At the r2SCAN ΔSCF on r2SCAN+rVV10 geometries level, a C atom (in C4H10AlO; bonded to H, O and 2 C) of the adsorbed product of the step AlMe2(OiPr) → AlMe(OiPr)* + Me* on adsorbate-free W(110) (areal coverage of 0.88 per square nanometer) (remark: not checked against measurements; the product may have lower forms) shows a core-level C 1s binding-energy shift (relative to C bonded to H, O and 2 C in gaseous AlMe2(OiPr), after adding the adsorbate-free surface's work function) of -0.68 eV, an initial-state part of the C 1s shift (relative to C bonded to H, O and 2 C in gaseous AlMe2(OiPr), after adding the adsorbate-free surface's work function) of 1.81 eV and a final-state (screening) part of the C 1s shift (relative to C bonded to H, O and 2 C in gaseous AlMe2(OiPr), after adding the adsorbate-free surface's work function) of -2.49 eV.

At the harmonic transition-state theory on optB88-vdW//rev-vdW-DF2 level, the elementary step H2O2* + * → OOH* + H* on Co(0001) (remark: the same calculation in rev-vdW-DF2 missed its lab check on barriers; only an estimate, as no saddle converged; a reactant or product has no intact minimum; further bonds break past the saddle) shows a log10(k_f/s⁻¹) at 200 °C of 6.7, a log10(k_f/s⁻¹) at 300 °C of 7.8, a log10(k_f/s⁻¹) at 400 °C of 8.6 and a log10 γ at 300 °C, γ = reaction probability per gas-surface collision of -2.5.

At the transition-state theory with Eckart tunneling on PBE0-D3(BJ)//ωB97X-D3(BJ) level, the gas-phase protolysis Ti(CH3)Cl3 + CH3OH → Ti(CH3O)Cl3 + CH4 (remark: the same calculation in ωB97M-V missed its lab check on rates) shows a log₁₀ of the second-order rate constant (cm³ molecule⁻¹ s⁻¹) in the infinite-pressure limit at 100 °C of -18.0, a log₁₀ of the second-order rate constant (cm³ molecule⁻¹ s⁻¹) in the infinite-pressure limit at 200 °C of -17.4, a log₁₀ of the second-order rate constant (cm³ molecule⁻¹ s⁻¹) in the infinite-pressure limit at 300 °C of -16.9 and a log₁₀ of the second-order rate constant (cm³ molecule⁻¹ s⁻¹) in the infinite-pressure limit at 400 °C of -16.5.

At the r2SCAN level, Si3Ge (P-4m2) doped with bismuth to 1.9×10²⁰ cm⁻³ (1.56% of the germanium sites) (ordered-alloy model without spin-orbit coupling, periodic arrangement of neutral dopant atoms, undoped bulk r2SCAN cell dimensions) (remark: not checked against measurements) shows a number of conduction-band electrons per donor of 1.

According to ωB97X-D3(BJ), the reactant complex of the gas-phase reaction Hf(CH3)2Cp2 + HOSiH2OSiH2OH → Hf(OSiH2OSiH2OH)(CH3)2Cp + CpH (singlet; path: direct proton transfer from the second OH; second reactant: a molecular model of a pair of neighbouring silanols; surface modeled: silica) has a relative entropy at 298 K and 1 bar (vs. separated reactants) of -193.0 J/(mol K) and a net Hirshfeld charge on the first reactant moiety of 0.05 e.

According to r2SCAN, indium-site rhodium in InAl3As4 (P-43m, no. 215) (chemically ordered alloy) (remark: this charge state isn't settled) has a nearest-neighbour Rh–As distance, charge state 0 of 2.44 angstrom and a displacement of Rh from the lattice site in charge state 0 of 0.01 angstrom.

At the RPBE ΔSCF on r2SCAN+rVV10 geometries level, an O atom (bonded to 3 Ta of the surface) of reacted N2O (split into N2 (on Ta) and O (on Ta)) on bare Ta(110) (coverage 0.81 per nm²) (remark: not checked against measurements; other products may be lower) shows an O 1s binding energy shift relative to O bonded to N in gas-phase N2O (work function of the adsorbate-free surface added) of -6.31 eV.

According to r2SCAN, S diffusion along the Σ5 (310)[001] symmetric tilt grain boundary in bcc Mo (remark: this method missed its lab check) has an activation energy for migration of the S interstitial or interstitialcy along [001] of 1.34 eV and an activation energy for migration of the S interstitial or interstitialcy along [1-30] of 1.34 eV.

According to HSE06, a missing Ge atom close to the GeO2/Ge(001) heterointerface (4-fold Ge-coordinated site in Ge, 3.5 Å away from interface 1, E_F = E_V(Ge), μ from elemental Ge) (remark: one site in one model; not checked against measurements) has an E_form(q = -3) of 4.23 eV and an E_form(q = -4) of 5.24 eV.

At the r2SCAN level, an O atom (neighbours Zn at 1.97 Å (which has 4 O), Zn at 1.98 Å (4 O), Zn at 1.99 Å (5 O), In at 2.20 Å (5 O); 2.56 Å from the defect) at interstitial H (charge -1; as H on metal; nearest metals Zn at 1.8 Å, In at 1.9 Å, In at 2.3 Å, Zn at 2.8 Å and Zn at 3.2 Å) in In-Zn-O in the amorphous phase (In:Zn at. ratio 1:2) (remark: not checked against measurements; a learned potential made the glass; usually not the lowest form at this charge; includes a lasting rearrangement of the glass; without the cell's charged background, about 0.2 eV higher per unit of positive charge; with the core hole its sign may differ) shows an O 1s binding energy shift in the initial-state approximation, relative to the O mean in the pristine film of 0.05 eV and a defect-induced initial-state shift in the O 1s binding energy of the same atom of -0.41 eV.

According to HSE06 ΔSCF on r2SCAN+rVV10 geometries, a Cl atom (bonded to Nb; Cl-Nb 2.33 Å; one of 4 alike) of intact adsorbed NbCl5 on a-SiO2 (4.1 OH/nm²) (areal coverage of 0.69 per square nanometer) (remark: not checked against measurements; one small patch, and a learned potential made the glass; the surface is metastable, as it has a lower form) has a Cl 2p3/2 chemical shift referenced to gas-phase NbCl5, mean of 5 Cl bonded to Nb of -1.35 eV.

At the HSE06 level, aluminum-site iron in luzonite-type Ga3AlAs4 (chemically ordered alloy) shows a nearest-neighbour Fe–As distance, charge state 0 of 2.44 angstrom, a displacement of Fe from the lattice site in charge state 0 of 0.00 angstrom, a nearest-neighbour Fe–As distance, charge state -1 of 2.46 angstrom and a displacement of Fe from the lattice site in charge state -1 of 0.00 angstrom.

At the ωB97M-V/SMD//B3LYP-D4 with 12 explicit outer waters level, the reaction [Pt(OH)4(H2O)2] + C2H4O2 ⇌ [Pt(C2H3O2)(OH)3(H2O)2] + H2O in aqueous solution (ligand, in any protonation state: acetate) (remark: not checked against measurements, and ωB97M-V/SMD's mean absolute error on binding constants is 2.5 log units) shows a logarithm of the equilibrium constant (log_10 K) at 25 °C of 5.2 and a standard Gibbs energy of reaction (Δ_rG°) at 25 °C of -29.9 kJ mol⁻¹.

According to r2SCAN on r2SCAN+rVV10 geometries, the reaction Si-CH3 + CH3OH → Si-OCH3 + CH4 of one molecule with one Si-CH3 bond in Si22C22O33H66 model of organosilicate glass (SiCOH) with a methyl-to-silicon ratio of 1 (a single typical 1.84 Å bond between the attacked Si (bound to 3 O, 1 C) and the leaving C (bound to 3 H, 1 Si, angles to the bond 110°, 111°, 112°)) (remark: the same calculation in r2SCAN+rVV10 missed its lab check on reaction energies; the glass is a bond-switching model) has an overall reaction energy from the separated molecule and glass to the reacted glass and gaseous by-product (negative if exothermic) of -1.14 eV.

According to G0W0@ωB97X-D3(BJ)//ωB97X-D3(BJ), gaseous PtS2 (name: platinum disulfide) (remark: not checked against measurements; spin-contaminated) has a BE of occupied level 1 (levels counted from the highest, degeneracies grouped) of 9.7 eV, a BE of occupied level 2 (levels counted from the highest, degeneracies grouped) of 10.3 eV, a BE of occupied level 3 (levels counted from the highest, degeneracies grouped) of 10.8 eV, a BE of occupied level 4 (levels counted from the highest, degeneracies grouped) of 11.1 eV, a BE of occupied level 5 (levels counted from the highest, degeneracies grouped) of 13.1 eV and a BE of occupied level 6 (levels counted from the highest, degeneracies grouped) of 14.3 eV.

At the PBE0-D3(BJ)/SMD//B3LYP-D4 level, acid hydrolysis of the Si–N bond in the silicon nitride cluster model SiF3-NHSiH3 by H3O⁺ in aqueous solution (associative attack at 1 molar etchant, with 2 more water molecules included explicitly) (remark: this method missed its lab check; the change with temperature is unreliable; ωB97M-V's Si-N barriers are far below those from measured etch rates) shows a log10 of the Eyring rate constant per bond (s⁻¹) at 80 °C and 1 M etchant of 3.7 and a log10 of the Eyring rate constant per bond (s⁻¹) at 160 °C and 1 M etchant of 4.0.

According to r2SCAN+rVV10, the band of the O-H stretch of weakly hydrogen-bonded OH bonded to Al (the lower in wavenumber of 2 such; 6 modes per cell) on AlN(0001), with OH on three in four of the top Al atoms and H2O on the rest (1.0 nm² cell) (remark: the slab has an unscreened polarization field; noisy force constants; rough for a hydrogen-bonded group) has a band position with Morse anharmonic correction of 3521 1/cm.

According to HSE06, P on Si's site with added H near the interface of Si4O5N2 on Si(001) (1.0 Å into the Si from interface 1) (remark: one site in one model; this method missed its lab check) has a thermodynamic transition level ε(+2/0) relative to the Si valence band maximum of 0.10 eV.

At the HSE06 level, near-interfacial V_O in an amorphous ZrO2/SiO2 bilayer, both layers amorphous (interface 2, depth 5.7 Å into a-ZrO2, 3 zirconium neighbors) (remark: one site in one model; a lower structure may be missing; this method missed its lab check) shows a thermodynamic charge-state transition energy (+2/+1) measured from the valence band top of amorphous ZrO2 of 3.39 eV, a conduction band minimum of amorphous ZrO2 minus the (+2/+1) charge transition level of 1.67 eV, a thermodynamic charge-state transition energy (+2/+1) measured from the valence band top of amorphous SiO2 of 3.95 eV and a conduction band minimum of amorphous SiO2 minus the (+2/+1) charge transition level of 3.52 eV.

At the ωB97M-V//ωB97X-D3(BJ) level, the metathesis reaction ZnCl2 + SiH2I2 → ZnClI + SiH2ClI in the gas phase (remark: not checked against measurements) shows an activation enthalpy at 298 K relative to the separated reactants on the singlet surface of 37.2 kJ mol⁻¹.

According to rev-vdW-DF2, H loss from Ta(CH3O)4(NH2)* to give Ta(CH3O)4(NH)* and H* on the N-terminated (10-11) facet of epsilon-TaN has a N-H bond length in the transition state (breaking bond) of 1.47 angstrom, an imaginary frequency of the transition state (magnitude, rigid slab) of 1384 1/cm, a net charge on the adsorbate at the saddle point (Bader partitioning) of -0.99 e and a ZPE correction to the forward barrier of -0.21 eV.

According to r2SCAN, a Zn atom (bonded to 4 O; to 5 O without the defect; 3.06 Å from the defect) at an O vacancy (charge 0; the missing O was bonded to 2 In and 2 Zn; nearest metals In at 1.3 Å, Zn at 2.1 Å, In at 2.4 Å, Zn at 3.1 Å and Zn at 3.1 Å) in amorphous oxide with a metal composition of In:Ga:Zn = 2:1:3 (remark: such values missed their lab check; a learned potential made the glass) has a ⁶⁷Zn quadrupolar coupling constant C_Q of -15.5 MHz and a η (EFG) of 0.52.

At the PBEsol (partly with r2SCAN force constants) + T-matrix and Boltzmann transport level, gallium-site strontium in monoclinic gallia (octahedral Ga site, -1 charge state, free-carrier scattering neglected, defect concentration 1×10²⁰ cm⁻³) (remark: the same calculation in r2SCAN missed its lab check on dopants that give free carriers; the defect's scattering is probably a little low) shows a defect contribution to the mean phonon scattering rate at 1.5 THz of 11 ns⁻¹, a defect contribution to the mean phonon scattering rate at 2 THz of 110 ns⁻¹, a defect contribution to the mean phonon scattering rate at 3 THz of 84 ns⁻¹, a defect contribution to the mean phonon scattering rate at 4 THz of 83 ns⁻¹ and a defect contribution to the mean phonon scattering rate at 6 THz of 71 ns⁻¹.

According to harmonic transition-state theory on RPBE//rev-vdW-DF2, the reaction Al(N(CH3)2)(Cp)* → Al(Cp)* + N(CH3)2* on Al-terminated D023-ZrAl3(110) has a log10(k_f/s⁻¹) at 200 °C of 7.0, a log10(k_f/s⁻¹) at 300 °C of 8.2, a log10(k_f/s⁻¹) at 400 °C of 9.0 and a 300 °C reverse rate constant per site at unit coverages, log10(k/s⁻¹) of 4.5.